compound  symmetry  case  method  remark  ²⁹Si isotropic hyperfine coupling constant [MHz]  axial spin-dipolar term b of the ²⁹Si A-tensor (A∥ = a_iso + 2b) [MHz]
4H-SiC  P63mc  Y on Si's site, 4H polytype, charge 0, spin 1/2, on the quasi-cubic site of Si, about Cs symmetry, nucleus: Si with 4 C at 1.86 to 1.91 Å, 1.88 Å from the atom with the most spin, mean of 3 alike  PBEsol on HSE06 geometries  the isotropic part lacks core polarization  13.9  0.37
Si-I  -  N–Ge complex (N_i–Ge_Si), charge 0, spin 1/2, about Cs symmetry, nucleus: Si with 1 N at 1.73 Å and 3 Si at 2.29 to 2.66 Å, with the most spin  r2SCAN on HSE06 geometries  the isotropic part lacks core polarization  -196  -48.4